MACE-MPA-0 (machine-learned potential) run on tetragonal GaRh₆Cr [P4/mmm, no. 123], neutral Ga on the Cr site, 32-site supercell, all Δμ = 0 relative to the elemental phases finished: E_form = -0.51 eV
MACE-MPA-0 (machine-learned potential) run on MgScZr2 [Pmm2], neutral Mg-on-Sc antisite, 32-atom cell, from the pure elements finished: E_form = 0.15 eV
PET-OMat-S (machine-learned potential) run on orthorhombic Al₂Au₂U [Cmme, no. 67], neutral Al on the U site, 30-site supercell, all Δμ = 0 relative to the elemental phases (remark: not the ground state; doubtful) finished: E_form = 1.24 eV
r²SCAN run on W2MoS4Te2, neutral S vacancy (site 4 of 4) in a sheet, 27-atom cell, from the pure elements finished: E_form = 3.48 eV
r2SCAN+D3(BJ)-ATM run on hexagonal YFrO₂ [P6₃/mmc, no. 194], neutral Fr vacancy, 32-site supercell, all Δμ = 0 relative to the elemental phases finished: E_form = 2.51 eV
r2SCAN+SOC run on RuPt14Pd [P4/mmm], neutral Pd-on-Pt antisite (site 5 of 5), 32-atom cell, from the pure elements (remark: doubtful: it includes the strain energy of another functional's geometry) finished: E_form = -0.06 eV
r2SCAN+SOC run on hexagonal Al₃Pt₂La [P6/mmm, no. 191], neutral Pt vacancy, 36-site supercell, all Δμ = 0 relative to the elemental phases finished: E_form = 2.22 eV
GGA-PBEsol run on trigonal In₃Co₂Zr₃ [P31m, no. 157], neutral Co vacancy, 24-site supercell, all Δμ = 0 relative to the elemental phases finished: E_form = 1.21 eV